Relaxed structures from a DFT study of Pt on Ga's site in GaAl7N8 (Cm)

They can include metastable forms and reference structures, such as a clean host or a free molecule. Learned potentials proposed many of the starting structures, and made any amorphous part.

A periodic cell (Al56Ga7N64Pt, charge -1, atomic moments summing to 1.6 μB), relaxed in r2SCAN:
128
Lattice="-10.0192 -6.2314 0.0014 10.0192 -6.2314 -0.0014 -0.0004 -6.2314 10.7936" pbc="T T T"
Al 0.02 -9.373 0.007
N -1.901 -9.346 0.008
N -6.86 -6.231 0.003
Al -4.974 -6.231 0.003
Ga 0.017 -6.231 0
N 3.137 -6.232 0.002
Al 5.092 -6.231 0.004
N -1.9 -3.118 0.008
Al 0.019 -3.09 0.007
Al -2.553 -10.877 0.923
Al 2.535 -10.92 0.902
Al -7.484 -7.774 0.903
N -4.372 -7.752 0.928
Al -2.482 -7.791 0.906
N 0.623 -7.818 0.919
Al 2.525 -7.786 0.899
Al 7.466 -7.819 0.922
N -4.372 -4.709 0.927
Al -2.482 -4.672 0.906
Al 2.525 -4.677 0.899
N 0.624 -4.644 0.919
N 0.703 -10.8 0.973
N 5.571 -7.801 0.953
N 5.571 -4.661 0.953
N 0.702 -1.662 0.973
Al -5.027 -10.896 2.717
N -1.904 -10.899 2.704
Al 0.006 -10.916 2.681
N 3.142 -10.912 2.709
Al -10.014 -7.778 2.683
N -6.878 -7.782 2.71
Al -4.988 -7.784 2.705
N -1.886 -7.796 2.703
Al 0.019 -7.798 2.699
N 3.097 -7.788 2.711
Al 4.992 -7.798 2.716
N 8.115 -7.796 2.703
Al -4.988 -4.677 2.705
N -1.886 -4.667 2.703
Al 0.019 -4.664 2.699
N 3.097 -4.674 2.711
Al -2.493 -12.463 3.59
N 0.601 -12.463 3.601
Al 2.506 -12.463 3.588
N 0.624 -9.355 3.569
Al 2.518 -9.357 3.595
N 5.611 -9.35 3.606
Al -7.501 -9.337 3.597
N -4.408 -9.343 3.607
Al -2.504 -9.349 3.598
Al 7.515 -9.345 3.597
N -4.358 -6.231 3.565
Al -2.464 -6.231 3.599
N 0.59 -6.231 3.604
Al 2.49 -6.231 3.599
N 5.625 -6.231 3.56
N 0.624 -3.107 3.569
Ga -5.012 -12.462 5.401
N -1.899 -12.463 5.395
Al 0.009 -12.462 5.392
N 3.057 -12.463 5.396
Ga -10.017 -9.347 5.4
N -6.91 -9.346 5.401
Al -5.003 -9.348 5.399
N -1.952 -9.348 5.398
Ga 0.002 -9.345 5.398
N 3.11 -9.348 5.4
Al 5.016 -9.345 5.398
N 8.068 -9.346 5.397
Ga -5.008 -6.231 5.394
N -1.899 -6.231 5.403
Al 0.011 -6.231 5.411
N 3.053 -6.231 5.4
Al -2.491 -14.017 6.303
N 0.614 -13.984 6.319
Al 2.505 -14.024 6.302
Al -7.509 -10.901 6.315
N -4.383 -10.872 6.319
Al -2.491 -10.908 6.303
N 0.614 -10.939 6.319
Al 2.505 -10.901 6.302
N 5.626 -10.869 6.313
Al 7.522 -10.905 6.302
N -4.393 -7.824 6.314
Al -2.497 -7.789 6.303
N 0.617 -7.763 6.323
Al 2.51 -7.793 6.313
N 5.636 -7.82 6.317
N 0.617 -4.698 6.323
Al -4.989 -14.025 8.099
N -1.887 -14.019 8.099
Al 0.016 -14.022 8.101
N 3.102 -14.032 8.093
N -6.877 -10.893 8.097
Al -4.989 -10.9 8.099
N -1.887 -10.907 8.098
Al 0.016 -10.903 8.101
N 3.102 -10.894 8.093
Al 4.996 -10.896 8.086
N 8.117 -10.913 8.09
Al -5.023 -7.798 8.087
N -1.902 -7.782 8.091
Al 0.007 -7.769 8.12
N 3.143 -7.802 8.095
Al 0.007 -4.694 8.121
N 5.543 -12.463 8.942
N 0.723 -6.231 8.866
Al -2.476 -15.587 8.998
N 0.593 -15.58 8.992
Al 2.496 -15.587 8.99
Al -7.46 -12.463 9.003
N -4.394 -12.462 8.991
Al -2.494 -12.463 8.989
N 0.635 -12.462 8.955
Al 2.54 -12.463 9.001
Al 7.449 -12.463 8.953
N 5.648 -9.351 8.955
N -4.372 -9.342 8.956
Al -2.476 -9.338 8.998
N 0.593 -9.346 8.992
Al 2.496 -9.338 8.99
Ga -5.018 -15.564 10.791
N 3.065 -15.582 10.781
N -1.942 -12.463 10.79
N 7.624 -12.464 10.786
Pt 9.687 -12.462 10.788
Ga -5.018 -9.361 10.791
N 3.065 -9.344 10.781

A periodic cell (Al56Ga7N64Pt, charge -3), relaxed in r2SCAN:
128
Lattice="-10.0192 -6.2314 0.0014 10.0192 -6.2314 -0.0014 -0.0004 -6.2314 10.7936" pbc="T T T"
Al 0.039 -9.371 0.013
N -1.882 -9.33 0.004
Al -4.974 -6.228 0.001
Ga 0.022 -6.215 0
N 3.175 -6.226 0.003
Al 5.184 -6.228 0.002
Ga -4.984 -3.118 0.01
Pt -0.347 -0.385 0.219
Al -2.503 -10.875 0.918
Al 2.492 -10.917 0.898
Al -7.402 -7.792 0.91
N -4.362 -7.751 0.929
Al -2.471 -7.796 0.905
N 0.639 -7.793 0.911
Al 2.542 -7.783 0.891
Al 7.616 -7.764 0.887
N -4.377 -4.722 0.936
Al -2.49 -4.691 0.913
Al 2.526 -4.663 0.885
N 0.625 -4.641 0.901
N 0.699 -10.722 0.996
N 5.637 -7.798 0.951
N 5.6 -4.647 0.971
N 0.875 -1.848 1.085
Al 0.006 -10.94 2.645
Al 9.987 -7.734 2.624
Al -5.026 -10.893 2.715
N -1.909 -10.902 2.72
N 3.14 -10.921 2.711
N -6.828 -7.777 2.735
Al -4.961 -7.788 2.715
N -1.879 -7.801 2.705
Al 0.033 -7.806 2.69
N 3.111 -7.789 2.709
Al 5.02 -7.8 2.698
Al -4.998 -4.687 2.704
N -1.883 -4.679 2.708
N 3.095 -4.666 2.71
Al 0.028 -4.645 2.683
N 8.07 -7.823 2.765
Al -2.5 -12.473 3.594
N 0.607 -12.461 3.619
Al 2.5 -12.47 3.584
Al -2.496 -9.358 3.6
N 0.616 -9.36 3.578
Al 2.507 -9.363 3.585
N 5.593 -9.363 3.61
Al 7.499 -9.363 3.605
Al -7.526 -9.321 3.585
N -4.398 -9.349 3.615
N -4.346 -6.231 3.571
Al -2.454 -6.236 3.601
N 0.589 -6.23 3.599
Al 2.489 -6.23 3.592
N 5.614 -6.228 3.569
N 0.605 -3.093 3.578
N -1.906 -12.463 5.404
Al 0.005 -12.463 5.389
N 3.058 -12.464 5.397
N -6.915 -9.35 5.398
Al -5.011 -9.352 5.397
N -1.959 -9.355 5.4
N 8.053 -9.354 5.405
Ga 0.001 -9.347 5.398
N 3.1 -9.344 5.399
Al 5.004 -9.347 5.396
Ga 10.011 -9.342 5.384
Ga -5.009 -6.234 5.393
N -1.897 -6.237 5.405
Al 0.017 -6.232 5.416
N 3.043 -6.233 5.402
Ga 4.996 -6.234 5.402
Al -2.493 -14.022 6.304
N 0.612 -13.982 6.32
Al 2.502 -14.027 6.3
Al -7.526 -10.901 6.32
N -4.389 -10.876 6.32
Al -2.494 -10.912 6.307
N 0.613 -10.946 6.32
Al 2.501 -10.901 6.3
N 5.625 -10.869 6.307
Al 7.524 -10.909 6.302
N -4.396 -7.83 6.307
Al -2.497 -7.796 6.303
N 0.6 -7.775 6.323
Al 2.487 -7.791 6.325
N 5.632 -7.823 6.317
N 0.608 -4.681 6.303
Al -4.987 -14.027 8.102
N -1.88 -14.019 8.096
Al 0.025 -14.019 8.103
N 3.106 -14.034 8.087
Al -9.997 -10.931 8.119
N -6.872 -10.893 8.095
Al -4.993 -10.904 8.104
N -1.883 -10.914 8.093
Al 0.024 -10.902 8.105
N 3.111 -10.892 8.085
Al 5.005 -10.898 8.083
N 8.132 -10.904 8.073
Al -5.017 -7.801 8.086
N -1.913 -7.798 8.081
N 3.152 -7.802 8.096
Al 0.001 -7.751 8.165
N 0.72 -6.215 8.783
N 5.555 -12.465 8.917
Al 7.488 -12.457 8.944
N 5.671 -9.353 8.942
N -4.373 -9.348 8.949
Al -2.455 -15.595 8.998
N 0.604 -15.57 8.986
Al 2.506 -15.59 8.995
Al -7.51 -12.464 9.003
N -4.384 -12.465 8.99
Al -2.485 -12.466 8.992
N 0.652 -12.463 8.951
Al 2.563 -12.461 9.008
N 0.612 -9.358 8.981
Al -2.478 -9.349 9.005
Al 2.503 -9.337 8.994
N 7.605 -12.375 10.728
Ga -4.977 -15.577 10.784
N 3.091 -15.581 10.78
N -6.851 -12.459 10.79
N -1.941 -12.477 10.79
N -1.937 -9.419 10.792
N 3.128 -9.356 10.76
Al -0.014 -9.246 10.789

A periodic cell (Al28Ga3N32Pt, charge -3), relaxed in r2SCAN with forces of up to 0.34 eV/Å left:
64
Lattice="-5.0094 -6.2314 -5.3961 5.0094 -6.2314 5.3961 -5.0098 -6.2314 5.3975" pbc="T T T"
Al -5.025 -7.811 -2.571
Al -2.495 -9.324 -1.784
Al -2.515 -6.23 -1.787
Al -2.487 -3.105 -1.791
N -4.379 -9.38 -1.743
N -4.415 -6.224 -1.746
N -6.755 -12.411 0.033
Al -4.848 -12.446 0.001
N -2.219 -12.437 0.007
N -6.96 -9.33 0.006
N -1.886 -9.326 0.019
N -1.97 -6.226 0.022
Ga -0.012 -6.221 0.005
N -1.907 -3.123 0.009
Ga -5.017 -9.361 0.059
Al -4.997 -6.216 0.056
Al -7.515 -10.913 0.914
Al -2.469 -10.898 0.916
N -4.406 -7.773 0.933
Al -2.519 -7.787 0.937
N 0.612 -7.799 0.905
Al -2.508 -4.654 0.93
N 0.602 -4.648 0.896
N -4.374 -10.91 0.966
N 0.687 -10.76 1.003
N 0.696 -1.874 1.239
N -6.886 -13.996 2.724
Al -5.003 -14.008 2.707
N -1.905 -14.017 2.743
N -6.897 -10.912 2.736
Al -5.007 -10.936 2.703
N -1.867 -10.9 2.721
Al 0.034 -10.906 2.684
N -1.877 -7.797 2.713
Al 0.015 -7.78 2.689
Al 0.015 -4.651 2.692
N -1.871 -4.645 2.714
Al -4.99 -7.776 2.799
N -4.287 -6.112 3.142
N 0.608 -6.222 3.54
N -4.415 -15.554 3.603
Al -2.513 -15.582 3.607
N -4.372 -12.472 3.572
Al -2.48 -12.447 3.607
N -4.385 -9.437 3.557
Al -2.51 -9.343 3.594
N 0.634 -9.322 3.563
Al 2.538 -6.22 3.607
Al -2.516 -6.237 3.658
Pt -4.746 -6.74 5.095
Al -4.981 -15.613 5.422
N -1.902 -12.444 5.418
Al -4.992 -9.261 5.373
N -1.95 -9.323 5.386
Ga -0.009 -9.299 5.373
Al -2.508 -14.013 6.31
Al -2.527 -10.868 6.295
N 0.61 -10.868 6.26
Al 2.557 -7.767 6.3
Al -2.546 -7.727 6.265
N 0.632 -7.779 6.351
Al -0.02 -10.822 8.037
N -1.905 -14.021 8.086
N -1.914 -10.868 8.083

A periodic cell (Al56Ga7N64Pt, charge -2, atomic moments summing to 0.8 μB), relaxed in r2SCAN:
128
Lattice="-10.0192 -6.2314 0.0014 10.0192 -6.2314 -0.0014 -0.0004 -6.2314 10.7936" pbc="T T T"
Al 0.031 -9.391 0.004
N -1.89 -9.346 0.008
N 3.154 -6.232 0.001
N -1.89 -3.117 0.007
Al 0.031 -3.071 0.004
Pt 9.62 -6.232 0.241
Al -2.513 -10.902 0.922
Al 2.554 -10.924 0.9
Al -7.464 -7.771 0.901
N -4.366 -7.752 0.924
Al -2.475 -7.795 0.905
N 0.635 -7.819 0.907
Al 2.536 -7.788 0.894
Al 7.507 -7.792 0.92
N -4.366 -4.711 0.924
Al -2.475 -4.668 0.905
Al 2.537 -4.675 0.894
N 0.635 -4.643 0.907
N 0.745 -10.77 0.996
N 5.59 -7.801 0.953
N 5.59 -4.661 0.953
N 0.747 -1.692 0.995
Al -0.014 -13.975 2.654
Al -0.014 -10.951 2.654
Al -5.023 -10.898 2.712
N -1.928 -10.89 2.731
N 3.154 -10.919 2.711
N -6.865 -7.776 2.713
Al -4.982 -7.785 2.703
N -1.881 -7.794 2.703
Al 0.025 -7.808 2.687
N 3.098 -7.792 2.71
Al 4.996 -7.797 2.711
N 8.092 -7.805 2.73
Al -4.982 -4.679 2.702
N -1.882 -4.669 2.703
Al 0.024 -4.655 2.687
N 3.097 -4.672 2.711
Al -2.502 -12.463 3.6
N 0.604 -12.463 3.623
Al 2.502 -12.463 3.588
N 0.613 -9.371 3.557
Al 2.506 -9.367 3.585
N 5.601 -9.351 3.606
Al 7.503 -9.353 3.597
Al -7.513 -9.328 3.587
N -4.418 -9.344 3.608
Al -2.516 -9.342 3.599
N -4.358 -6.231 3.563
Al -2.466 -6.231 3.593
N 0.588 -6.232 3.588
Al 2.488 -6.232 3.595
N 5.616 -6.232 3.565
N 0.613 -3.093 3.557
N -1.908 -12.463 5.405
Al 0.002 -12.463 5.399
N 3.053 -12.463 5.397
N -6.921 -9.351 5.395
Ga -0.006 -9.355 5.38
Al -5.016 -9.348 5.395
N -1.963 -9.349 5.396
N 3.099 -9.343 5.393
Al 5.003 -9.346 5.394
N 8.056 -9.346 5.394
Ga 10.014 -9.339 5.379
Ga -5.013 -6.231 5.388
N -1.899 -6.231 5.396
Al 0.014 -6.231 5.4
N 3.044 -6.231 5.399
Ga 4.996 -6.231 5.402
Al -2.497 -14.02 6.306
N 0.611 -13.984 6.321
Al 2.501 -14.027 6.297
Al -7.528 -10.903 6.315
N -4.391 -10.871 6.317
Al -2.497 -10.906 6.306
N 0.611 -10.941 6.321
Al 2.501 -10.898 6.297
N 5.62 -10.867 6.304
Al 7.517 -10.904 6.293
N -4.399 -7.826 6.306
Al -2.503 -7.79 6.294
N 0.602 -7.778 6.297
Al 2.491 -7.791 6.313
N 5.628 -7.822 6.315
N 0.602 -4.683 6.297
Al -4.991 -14.025 8.1
N -1.886 -14.021 8.098
Al 0.018 -14.022 8.104
N 3.099 -14.037 8.085
N -6.874 -10.895 8.09
Al -4.991 -10.9 8.101
N -1.885 -10.905 8.098
Al 0.018 -10.904 8.104
N 3.099 -10.889 8.085
Al 4.994 -10.892 8.078
N 8.118 -10.905 8.071
Al -5.025 -7.802 8.079
N -1.902 -7.788 8.073
Al 0.012 -7.757 8.111
N 3.145 -7.8 8.089
Al 0.013 -4.705 8.112
N 0.708 -6.232 8.779
N 5.539 -12.463 8.916
Al 7.459 -12.462 8.917
N 5.654 -9.352 8.949
Al -2.469 -15.592 8.998
N 0.6 -15.579 8.986
Al 2.501 -15.594 8.987
Al -7.512 -12.463 8.992
N -4.385 -12.463 8.985
Al -2.487 -12.463 8.99
N 0.65 -12.463 8.953
Al 2.557 -12.463 8.999
N -4.365 -9.342 8.95
Al -2.469 -9.334 8.998
N 0.6 -9.346 8.985
Al 2.501 -9.332 8.987
N 7.572 -12.462 10.722
Ga -5.002 -15.568 10.787
N 3.08 -15.582 10.776
N -6.851 -12.463 10.782
Al -4.969 -12.463 10.788
N -1.938 -12.463 10.791
Ga 0.02 -12.463 10.79
Al 5.133 -12.463 10.786
Ga -5.002 -9.357 10.788
N 3.08 -9.345 10.776

A periodic cell (Al56Ga7N64Pt, charge -2, atomic moments summing to 0.8 μB), relaxed in r2SCAN:
128
Lattice="-10.0192 -6.2314 0.0014 10.0192 -6.2314 -0.0014 -0.0004 -6.2314 10.7936" pbc="T T T"
Ga -5.014 -9.335 0.001
N -1.92 -9.33 0.008
N -6.879 -6.239 0.003
Al -4.99 -6.229 0.009
Ga 0.008 -6.244 -0.001
N 3.128 -6.236 0.008
Al 5.062 -6.227 0.008
Ga -5.013 -3.12 0.005
N -1.896 -3.115 0.009
Al 0.025 -3.081 0.013
N 7.829 -6.21 0.075
Al -2.521 -10.877 0.934
Al 2.477 -10.927 0.903
Al -7.549 -7.787 0.905
Al -2.493 -7.786 0.907
N 0.607 -7.833 0.907
Al 2.5 -7.797 0.897
N 5.607 -7.777 0.943
Al 7.523 -7.794 0.927
N -4.383 -7.75 0.931
N -4.378 -4.707 0.928
Al -2.486 -4.662 0.906
N 0.614 -4.664 0.913
Al 2.507 -4.673 0.9
N 0.639 -10.762 1.048
N 5.591 -4.675 0.951
N 0.667 -1.718 1.01
Al -5.028 -10.898 2.715
N -1.918 -10.893 2.731
Al -0.017 -10.914 2.721
N 3.122 -10.917 2.705
N -6.895 -7.781 2.712
Al -5.01 -7.782 2.702
N -1.896 -7.795 2.706
Al 0.01 -7.806 2.689
N 3.097 -7.789 2.704
Al 4.997 -7.792 2.707
N 8.113 -7.793 2.723
Al -5.007 -4.677 2.7
N -1.893 -4.667 2.705
Al 0.014 -4.662 2.695
N 3.094 -4.677 2.71
Al 0.006 -1.556 2.678
Al -2.502 -12.464 3.599
N 0.588 -12.467 3.619
Al 2.49 -12.465 3.592
N 0.618 -9.352 3.577
Al 2.509 -9.358 3.592
N 5.597 -9.35 3.601
Al -7.518 -9.338 3.596
N -4.426 -9.34 3.609
Al -2.523 -9.342 3.605
Al 7.504 -9.343 3.592
N -4.374 -6.23 3.561
Al -2.477 -6.23 3.597
N 0.582 -6.235 3.596
Al 2.481 -6.233 3.599
N 5.616 -6.231 3.568
N 0.613 -3.115 3.584
N -1.907 -12.459 5.403
Al 0.002 -12.467 5.402
N 3.05 -12.465 5.398
Ga -0.012 -9.363 5.388
N 3.103 -9.35 5.395
N -6.919 -9.349 5.402
Al -5.017 -9.347 5.405
N -1.969 -9.346 5.402
Al 5.006 -9.345 5.396
N 8.049 -9.341 5.389
Ga 10.008 -9.345 5.4
Ga -5.017 -6.231 5.392
N -1.904 -6.231 5.398
Al 0.01 -6.229 5.414
N 3.038 -6.231 5.406
Ga 4.992 -6.229 5.405
Al -2.495 -14.017 6.303
N 0.615 -13.981 6.323
Al 2.507 -14.027 6.309
Al -7.538 -10.9 6.324
N -4.388 -10.872 6.32
Al -2.498 -10.906 6.309
N 0.615 -10.946 6.324
Al 2.509 -10.903 6.306
N 5.613 -10.871 6.309
Al 7.509 -10.904 6.291
N -4.399 -7.821 6.317
Al -2.505 -7.781 6.308
N 0.604 -7.795 6.28
Al 2.494 -7.798 6.314
N 5.634 -7.82 6.312
N 0.592 -4.679 6.314
Al -4.977 -14.035 8.096
N -1.894 -14.011 8.098
Al 0.012 -14.014 8.099
N 3.126 -14.019 8.096
N -6.86 -10.882 8.093
Al -4.983 -10.892 8.102
N -1.892 -10.904 8.102
Al 0.012 -10.909 8.105
N 3.122 -10.911 8.095
Al 5.027 -10.906 8.099
N 8.091 -10.889 8.06
Al -4.993 -7.784 8.105
N -1.9 -7.786 8.088
Al 0.007 -7.817 8.082
N 3.172 -7.828 8.082
Al -0.011 -17.153 8.158
N 0.831 -6.282 8.574
Al -2.478 -15.584 8.996
Al 2.509 -15.579 8.989
N 0.62 -15.544 8.973
Al -7.418 -12.478 8.972
N -4.402 -12.463 8.993
Al -2.501 -12.459 8.994
N 0.636 -12.461 8.953
Al 2.536 -12.465 9.004
N 5.608 -12.46 8.982
Al 7.562 -12.442 9.032
N 0.61 -9.365 8.986
N 5.652 -9.35 8.959
N -4.364 -9.341 8.963
Al -2.471 -9.332 9.006
Al 2.512 -9.35 8.988
Pt 9.932 -12.24 10.386
Al -0.006 -15.646 10.774
N 3.061 -15.59 10.789
N -1.953 -12.457 10.792
N 3.067 -9.349 10.782

A periodic cell (Al28Ga3N32Pt, charge +3), relaxed in HSE06:
64
Lattice="-5.0094 -6.2314 -5.3961 5.0094 -6.2314 5.3961 -5.0098 -6.2314 5.3975" pbc="T T T"
Al -5.041 -7.789 -2.6
Al -7.513 -9.354 -1.796
N -4.375 -9.343 -1.841
Al -2.487 -9.339 -1.803
N -4.407 -6.23 -1.798
Al -2.494 -6.231 -1.796
Al -2.487 -3.122 -1.803
Pt -9.876 -12.462 0.008
N -6.946 -12.462 0.008
N -1.838 -12.462 0.006
N -6.948 -9.344 0.001
Ga -4.992 -9.344 -0.005
N -1.904 -9.339 0.001
Al -5.003 -6.231 0.015
N -1.944 -6.231 0
Ga -0.003 -6.231 -0.002
N -1.904 -3.122 0.002
Al -7.401 -10.882 0.922
N -4.375 -10.941 0.912
N 0.622 -10.863 0.92
Al -2.498 -10.843 0.942
N -4.386 -7.753 0.929
Al -2.493 -7.776 0.908
N 0.625 -7.823 0.928
Al -2.494 -4.685 0.908
N 0.625 -4.638 0.928
N 0.622 -1.598 0.92
N -6.893 -14.016 2.705
Al -4.985 -14.001 2.704
N -1.897 -14.025 2.711
N -6.893 -10.908 2.705
Al -4.985 -10.923 2.704
N -1.898 -10.899 2.71
Al -5.041 -7.87 2.658
N -1.889 -7.793 2.703
Al 0.017 -7.796 2.703
N -1.889 -4.668 2.703
Al 0.017 -4.665 2.703
Al -0.032 -10.904 2.796
Al 2.501 -6.23 3.529
N -4.409 -15.574 3.596
N -4.38 -12.462 3.57
Al -2.495 -12.462 3.611
N -4.409 -9.351 3.596
Al -2.503 -9.339 3.6
N 0.635 -9.349 3.555
N -4.377 -6.231 3.568
Al -2.379 -6.231 3.575
N 0.612 -6.231 3.606
Al -5.043 -15.49 5.35
Al -5.043 -9.434 5.35
N -1.894 -12.462 5.401
N -1.938 -9.349 5.398
Ga 0.017 -9.349 5.391
Al 0.022 -6.231 5.396
Al -2.491 -14.012 6.293
Al -2.491 -10.912 6.293
N 0.624 -10.94 6.325
Al -2.392 -7.811 6.319
N 0.634 -7.752 6.308
Al 2.511 -7.85 6.338
N -1.897 -14.021 8.099
N -1.897 -10.902 8.099
Al -0.032 -10.822 8.054

A periodic cell (Al28Ga3N32Pt, charge +2, net moment 1 μB), relaxed in HSE06:
64
Lattice="-5.0094 -6.2314 -5.3961 5.0094 -6.2314 5.3961 -5.0098 -6.2314 5.3975" pbc="T T T"
Al -5.041 -7.783 -2.612
N -4.383 -9.346 -1.838
Al -2.492 -9.342 -1.803
N -4.412 -6.23 -1.786
Al -2.504 -6.23 -1.795
Al -2.492 -3.118 -1.803
N -6.963 -9.352 0.001
Ga -5.006 -9.356 -0.01
N -1.905 -9.349 0
Al -0.024 -9.3 -0.027
Al -5.005 -6.23 0.012
N -1.953 -6.23 0.002
Ga -0.011 -6.23 -0.001
Al -0.024 -3.159 -0.027
N -1.905 -3.11 0
Al -7.453 -10.885 0.933
N -4.385 -10.948 0.914
Al -2.494 -10.868 0.93
N -4.394 -7.77 0.903
Al -2.501 -7.787 0.899
N 0.616 -7.824 0.92
Al -2.501 -4.672 0.899
N 0.616 -4.635 0.92
N 0.612 -10.859 0.984
N 0.612 -1.6 0.984
Al -5.043 -7.849 2.641
N -6.895 -14.014 2.709
Al -4.991 -14.005 2.707
N -1.909 -14.023 2.713
N -6.895 -10.908 2.709
Al -4.991 -10.917 2.708
N -1.909 -10.9 2.713
N -1.891 -7.796 2.693
Al 0.011 -7.796 2.697
N -1.891 -4.663 2.693
Al 0.011 -4.663 2.697
Al -0.031 -10.908 2.784
N -4.387 -6.23 3.429
Al -2.432 -6.23 3.541
Al 2.5 -6.23 3.536
N -4.419 -15.584 3.596
Al -2.513 -15.587 3.596
N -4.386 -12.461 3.571
Al -2.5 -12.461 3.611
N -4.418 -9.338 3.596
Al -2.513 -9.336 3.596
N 0.626 -9.344 3.558
N 0.601 -6.23 3.602
Pt -4.858 -6.23 5.338
N -1.9 -12.461 5.402
N -1.954 -9.338 5.397
Ga 0.003 -9.335 5.386
N -1.981 -6.23 5.388
Al -0.003 -6.23 5.391
N 3.152 -6.23 5.379
Al -2.502 -14.015 6.288
Al -2.502 -10.907 6.288
N 0.616 -10.921 6.299
Al -2.443 -7.806 6.329
Al 2.515 -7.823 6.326
N 0.625 -7.743 6.31
Al -0.033 -10.842 8.037
N -1.909 -14.024 8.088
N -1.909 -10.899 8.088

A periodic cell (Al28Ga3N32Pt, charge +1, net moment 2 μB), relaxed in HSE06:
64
Lattice="-5.0094 -6.2314 -5.3961 5.0094 -6.2314 5.3961 -5.0098 -6.2314 5.3975" pbc="T T T"
Al -5.024 -7.799 -2.646
N -4.381 -9.356 -1.828
Al -2.49 -9.344 -1.802
N -4.413 -6.23 -1.803
Al -2.507 -6.23 -1.804
Al -2.49 -3.115 -1.802
N -6.997 -12.461 0.001
Ga -5.005 -9.353 -0.007
N -6.956 -9.344 -0.003
N -1.906 -9.341 -0.001
Al -4.999 -6.23 0.003
N -1.956 -6.23 -0.004
Ga -0.008 -6.23 -0.007
N -1.906 -3.118 -0.001
Al -7.487 -10.871 0.927
N -4.387 -10.946 0.914
Al -2.493 -10.869 0.924
N -4.394 -7.768 0.904
Al -2.502 -7.786 0.9
N 0.617 -7.802 0.917
Al -2.502 -4.674 0.9
N 0.617 -4.657 0.917
N 0.621 -10.755 0.986
N 0.621 -1.705 0.986
N -6.897 -14.016 2.704
Al -4.994 -14.008 2.702
N -1.903 -14.025 2.709
N -6.897 -10.907 2.704
Al -4.994 -10.914 2.702
N -1.903 -10.898 2.709
Al -5.025 -7.825 2.665
N -1.888 -7.795 2.695
Al 0.014 -7.792 2.695
N -1.888 -4.665 2.695
Al 0.014 -4.668 2.695
Al -0.015 -10.892 2.75
N -4.375 -6.23 3.42
N -4.415 -15.575 3.591
Al -2.51 -15.583 3.594
N -4.383 -12.461 3.562
Al -2.491 -12.461 3.602
N -4.415 -9.348 3.591
Al -2.51 -9.339 3.595
N 0.628 -9.335 3.568
Al -2.461 -6.23 3.551
N 0.599 -6.23 3.607
Al 2.504 -6.23 3.554
Al -5.022 -15.528 5.378
N -1.894 -12.461 5.397
Al -5.022 -9.394 5.378
N -1.946 -9.347 5.393
Ga 0.004 -9.338 5.389
Pt -4.905 -6.23 5.391
Al -0.014 -6.23 5.396
N 3.107 -6.23 5.396
Al -2.501 -14.011 6.291
Al -2.501 -10.911 6.291
N 0.615 -10.923 6.3
Al -2.478 -7.82 6.323
Al 2.516 -7.822 6.32
N 0.622 -7.745 6.31
N -1.904 -14.021 8.091
N -1.904 -10.902 8.091
Al -0.015 -10.866 8.061

A periodic cell (Al28Ga3N32Pt, net moment 3 μB), relaxed in HSE06:
64
Lattice="-5.0094 -6.2314 -5.3961 5.0094 -6.2314 5.3961 -5.0098 -6.2314 5.3975" pbc="T T T"
Al -5.005 -7.796 -2.674
N -4.377 -9.356 -1.828
Al -2.484 -9.347 -1.801
N -4.412 -6.23 -1.8
Al -2.507 -6.23 -1.803
Al -2.484 -3.112 -1.8
N -6.902 -12.461 0.002
Al -4.981 -12.461 0.001
N -6.954 -9.34 -0.008
Ga -5.011 -9.345 -0.007
N -1.9 -9.347 0.003
Al -4.998 -6.23 0.003
N -1.953 -6.23 -0.001
N -1.9 -3.112 0.004
Al -7.474 -10.898 0.912
N -4.413 -10.921 0.93
Al -2.523 -10.881 0.916
N -4.392 -7.764 0.905
Al -2.499 -7.79 0.903
N 0.619 -7.806 0.912
Al -2.499 -4.67 0.903
N 0.619 -4.653 0.912
N 0.669 -10.767 0.983
N 0.669 -1.692 0.983
N -6.896 -14.015 2.714
Al -5.002 -14.015 2.709
N -1.895 -14.024 2.701
N -6.896 -10.907 2.714
Al -5.002 -10.907 2.709
N -1.895 -10.898 2.701
Al 0.004 -10.895 2.722
Al -5.007 -7.801 2.681
N -1.885 -7.801 2.693
Al 0.009 -7.795 2.69
N -1.885 -4.658 2.693
Al 0.008 -4.664 2.69
N -4.325 -6.23 3.428
N -4.412 -15.577 3.594
Al -2.507 -15.58 3.592
N -4.377 -12.461 3.56
Al -2.481 -12.461 3.593
N -4.412 -9.345 3.594
Al -2.507 -9.343 3.592
N 0.633 -9.335 3.568
Al -2.445 -6.23 3.581
N 0.575 -6.23 3.578
Al 2.474 -6.23 3.565
Al -5.006 -15.56 5.391
Ga -5.012 -12.461 5.391
N -1.895 -12.461 5.395
Al -5.006 -9.362 5.391
N -1.945 -9.351 5.388
Ga -0.002 -9.345 5.389
N 2.887 -6.23 5.393
Pt 4.979 -6.23 5.382
Al -2.499 -14.015 6.293
Al -2.499 -10.907 6.293
N 0.617 -10.926 6.302
Al -2.464 -7.793 6.308
N 0.596 -7.769 6.326
Al 2.486 -7.809 6.313
N -1.898 -14.015 8.091
N -1.898 -10.908 8.091
Al 0.002 -10.89 8.078
